Within GGA-PBEsol, Ru_5 on clean GaN(10-10) (lowest-energy isomer identified, without surface reaction) (remark: the same calculation in r2SCAN+rVV10 missed its lab check; a larger cell may hold a lower, longer shape) is found to have an energy per atom to break the cluster up completely into isolated adatoms on the surface of 1.85 eV, an E_detach (one atom to an isolated adatom) of 2.65 eV, an E_f/atom, referenced to the bulk metal of 2.26 eV, a per-atom atomisation energy of the adsorbed cluster into gas-phase atoms, leaving the clean slab of 5.51 eV and an energy required to break up into separate 3- and 2-atom clusters on the surface of 3.31 eV.
gaseous CH3CH2I was studied in PBE0-D3(BJ), where its static dipole moment equals 2.06 D, its E_HOMO equals -7.22 eV, its calculated HOMO-LUMO gap equals 6.39 eV, its zero-point energy equals 172.2 kJ mol⁻¹ and its standard molar entropy S°_m(298 K) equals 294 J/(mol K).
Within r2SCAN ΔSCF, an In atom (neighbours O at 2.07, 2.10, 2.10, 2.16 and 2.44 Å; nearest metal In at 3.13 Å; 3.77 Å from the defect) at interstitial H (charge +1; as a hydroxyl; nearest metals Ga at 2.6 Å, Zn at 2.7 Å, In at 2.7 Å, In at 3.0 Å and In at 3.0 Å) in amorphous InGaZnO4 generated with a cooling rate of 270 K/ps (remark: not checked against measurements; a learned potential made the glass; includes a lasting rearrangement of the glass; without the cell's charged background, about 0.2 eV higher per unit of positive charge) is found to have a ΔBE(In 3d) relative to the In mean in the defect-free film of 0.22 eV.
The (101) surface of NiSi (Pnma) (outer planes as cut: Ni/Ni/Ni/Ni at depths of 0.0/0.1/1.4/1.5 Å, axes: 5.2 × 3.4 × 5.6 Å) was studied in rev-vdW-DF2 (remark: not checked against measurements), where its surface energy (at mid-range chemical potentials) equals 3.60 J/m2, its surface energy (Si-poor limit) equals 3.38 J/m2 and its surface energy (Si-rich limit) equals 3.83 J/m2.
Within r2SCAN+rVV10, a free-standing (010) film of 6 cation layers cut from antipolar orthorhombic (Pbca) Hf0.5Zr0.5O2 (indexed on a 10.0 × 5.2 × 5.1 Å cell, Hf and Zr in alternate planes, at +1.5% biaxial strain, bare) (remark: not checked against measurements) is found to have a layer-averaged bond length for cation layer 1 (layer 1 at the face with the higher vacuum level) of 2.055 angstrom, a layer-averaged bond length for cation layer 2 (layer 1 at the face with the higher vacuum level) of 2.146 angstrom, a layer-averaged bond length for cation layer 3 (layer 1 at the face with the higher vacuum level) of 2.152 angstrom, a layer-averaged bond length for cation layer 4 (layer 1 at the face with the higher vacuum level) of 2.152 angstrom, a layer-averaged bond length for cation layer 5 (layer 1 at the face with the higher vacuum level) of 2.142 angstrom and a layer-averaged bond length for cation layer 6 (layer 1 at the face with the higher vacuum level) of 2.063 angstrom.
the P63mc phase of ZnO incorporating 1.2×10²¹ Si atoms per cm³ in place of 2.78% of its Zn atoms (periodic charge-neutral doping, pristine r2SCAN lattice constants, SOC not included) was studied in r²SCAN (remark: the same calculation in HSE06 missed its lab check), where its optical effective mass along the c axis (undoped host, rigid bands, same electron concentration) equals 0.551 m_e and its optical mass tensor component normal to c for undoped host bands rigidly filled to the same electron density equals 0.573 m_e.
Cl substituting for Sc at the coincidence interface of Al3Sc(111) with Ti-terminated TiN(111) (solute coverage 1 atom per 0.87 nm², 1:4 coincidence cell, 0° rotation, TiN strained -3.4% and -3.4%) was studied in GGA-PBEsol (remark: the same calculation in r2SCAN missed its lab check; an idealized interface, with no sites tried inside the TiN; the conductor would break within itself first), where its Rice-Wang change in cleavage work per impurity atom (negative when embrittling), impurity left on the Al3Sc side of the cleaved interface equals -0.74 eV.
an isolated Si⁰–Ru⁰ atom pair (state: lowest found, energy reference: free atoms) was studied in scalar-relativistic r2SCAN (remark: not checked against measurements), where its E_int at R = 1.8 Å equals -2.746 eV and its E_int at R = 2 Å equals -3.960 eV.
the reaction PH(OH)(g) + e⁻ → P(OH)⁻(g) + H(g) was studied in B2GP-PLYP-D3(BJ)//ωB97X-D3(BJ) (remark: not checked against measurements), where its thermochemical threshold at 0 K equals 2.53 eV.
gaseous Al(N(CH3)2)2(dmap) (10 Pa in 100 Pa of N2, dmap: 1-dimethylamino-2-propoxide) was studied in unimolecular rate theory on r2SCAN-D4//PBE0-D3(BJ) (remark: the same calculation in ωB97M-V missed its lab check on main-group rates), where its log10 of the total first-order rate constant for one-step unimolecular decomposition, in s⁻¹, at 100 °C equals -9.7, its log10 of the total first-order rate constant for one-step unimolecular decomposition, in s⁻¹, at 200 °C equals -4.9, its log10 of the total first-order rate constant for one-step unimolecular decomposition, in s⁻¹, at 300 °C equals -1.8, its log10 of the total first-order rate constant for one-step unimolecular decomposition, in s⁻¹, at 400 °C equals 0.6 and its temperature needed for one-step unimolecular decomposition at a total rate of 0.01 s⁻¹ equals 290 °C.
Within ωB97M-V//r2SCAN+rVV10, ZnMe2 adsorbed on Si0.5Ge0.5(100)-(2×1), with one H on each dimer atom (coverage 0.82 × 10¹⁴ cm⁻², molecular state) (remark: not checked against measurements; one random arrangement of the alloy; at best metastable, as a reacted form is lower in r2SCAN+rVV10) is found to have an adsorption energy (negative if bound) of -0.44 eV.
Within r2SCAN-D4//ωB97X-D3(BJ), gas-phase CH3⁺ formation via e⁻ + C3H8 → C2H5 + CH3⁺ + 2e⁻ (parent molecule: propane) is found to have a thermochemical threshold at 0 K of 13.52 eV.